Computed values

Task: estimate the r2SCAN result for Pd<sub>2</sub>NpSi<sub>2</sub> (I4/mmm, tetragonal) (remark: not the ground state).
Answer: average DOS within approximately ±0.2 eV of the Fermi level 0.744 states/eV per atom, near-E<sub>F</sub> spin polarization 17.63 % and maximum spin magnetic moment on a single atom 3.774 μ_B

Q: What does r2SCAN give for Bi<sub>2</sub>PdY<sub>6</sub> (10-10) (P-62m, hexagonal) (7.2 Å film)?
A: The average DOS within approximately ±0.2 eV of the Fermi level is 1.038 states/eV per atom.

Task: estimate the r2SCAN result for the (110) surface of IrRh2Ni2Al5 (P4/mmm) (4.2 Å film).
Answer: average DOS within approximately ±0.2 eV of the Fermi level 0.507 states/eV per atom

Q: What does r2SCAN give for Cr<sub>2</sub>SbTe<sub>6</sub> (11-20) (P-31m, trigonal) (10.5 Å film) (remark: not the ground state)?
A: The average DOS within approximately ±0.2 eV of the Fermi level is 0.532 states/eV per atom, the near-E<sub>F</sub> spin polarization is 24.96 % and the maximum spin magnetic moment on a single atom is 3.116 μ_B.